We ran PBEsol on Ca3W2N6 [I4/mmm] and found that its volume per atom is 13.3 A^3/atom.
We ran PBEsol on GdLiO2 [R-3m, #166] and found that its average electron effective mass is 0.44 m_e.
When HfAlSi [P3212] is calculated with PBEsol, the theoretical band gap Eg is 0.00 eV.
We ran r2SCAN on CrNi5 [P-62m, #189] and found that its frequency of the lowest Γ-point optical mode (negative values denote imaginary frequencies) is 137.0 cm^-1.
When Cs2CoS2F [P-3m1, #164] is calculated with r2SCAN+rVV10, the ΔHf is -1.46 eV atom⁻¹.
We ran Stillinger-Weber (force field) on Cd5Hg2S6Se [Imm2, #44] (-2% [100] uniaxial strain) and found that its frequency of the lowest Γ-point optical mode (negative values denote imaginary frequencies) is 39.64 cm^-1.
When Cd2Hg2SeS2Te [Pm, #6] (+2% axial strain along [010] at fixed cross-section) is calculated with Hartree-Fock, the elastic strain energy is 2.938 meV atom⁻¹ and the tension-positive uniaxial stress is 1.504 GPa.
When KMg4P3 [P4/mmm, #123] is calculated with AM05, the elastic stiffness constant C33 is 41.69 GPa, the elastic stiffness constant C44 is 1.63 GPa and the Poisson's ratio from the Hill-averaged bulk and shear moduli is 0.314.
We ran r2SCAN on TiZr4 [I4/m] and found that its volume per atom is 22.1 A^3/atom.
We ran optB88-vdW on KNaH4N2 [Pm] and found that its direction-averaged hole mass mh (harmonic mean) is 1.222 m_e.
We ran PET-OMat-S (machine-learned potential) on HfRu2In [Fm-3m] and found that its bulk elastic modulus is 178 GPa.
When In2GaAlSb4 [I-4, #82] is calculated with r2SCAN+SOC, the volume per atom is 32.0 A^3/atom.